* Mg2Pd4Cu3 in C2/m: r2SCAN E_f -0.37 eV atom⁻¹
* Hf2Mn in Fd-3m: r2SCAN E_f -0.06 eV atom⁻¹
* Ca3NiGa2 in #62: r2SCAN E_f -0.39 eV atom⁻¹
* RhTe2S6 in C2/m: r²SCAN+rVV10 E_f -0.12 eV atom⁻¹
* Y2InC in #166: r2SCAN E_f -0.54 eV atom⁻¹
* CoMnCr2O6 in R3: r²SCAN+U E_f -2.01 eV atom⁻¹
* Cr3Ir7 in #12: r2SCAN E_f -0.24 eV atom⁻¹
* Tl2ZnSnCl6 in #1: r²SCAN+rVV10 E_f -1.27 eV atom⁻¹
* Sc3PtSn3 in C2/m: r2SCAN E_f -0.80 eV atom⁻¹
* Nd2GdAuO6 in #2: r2SCAN E_f -2.87 eV atom⁻¹
* Ta11Nb4B20 in #71: r2SCAN E_f -0.84 eV atom⁻¹
* LaPd6Bi in P4/mmm: r2SCAN E_f -0.51 eV atom⁻¹
* LaMn2Si2B in P4/mmm: r2SCAN E_f -0.49 eV atom⁻¹
* Ca4CePu3N8 in #166: r2SCAN E_f -1.47 eV atom⁻¹
* plutonium(III) oxybromide in #129: r²SCAN+U E_f -2.99 eV atom⁻¹; vs experiment: formation enthalpy -212.4 kcal/mol (298 K)
* Ti4V3Mo4 in #12: r2SCAN E_f -0.06 eV atom⁻¹
* Y2AuAl6Si4 in #166: r2SCAN E_f -0.44 eV atom⁻¹
* Mn3Al in #225: r2SCAN E_f -0.16 eV atom⁻¹
* KRaAs in #62: r²SCAN+rVV10 E_f -0.89 eV atom⁻¹
* Ca2Ni4Ga3Si in #115: r2SCAN E_f -0.47 eV atom⁻¹
* BaCaGe in #129: r2SCAN E_f -0.72 eV atom⁻¹
* Y2Fe3Ru in P63/mmc: r2SCAN E_f -0.09 eV atom⁻¹
* PaOsPO in P4/nmm: r2SCAN E_f -2.01 eV atom⁻¹
* Lu6NpO12 in #148: r2SCAN E_f -3.75 eV atom⁻¹